formula, case, method, remark, "¹⁷O NMR quadrupolar coupling magnitude abs(C_Q), averaged over 7 sites [MHz]", minimum magnitude of the ¹⁷O quadrupolar coupling constant C_Q over 7 sites [MHz], greatest magnitude of C_Q = e²qQ/h for ¹⁷O among 7 sites [MHz], 1σ dispersion in the magnitude of C_Q (e²qQ/h) for ¹⁷O over 7 sites [MHz]
non-crystalline In-Zn oxide of metal composition In:Zn = 5:1, hydroxyl's O at an O vacancy holding two H (charge +2), LAK on r2SCAN geometries, such values missed their lab check; a learned potential made the glass; some sites include a lasting rearrangement of the glass, 5.56, 3.80, 6.57, 1.16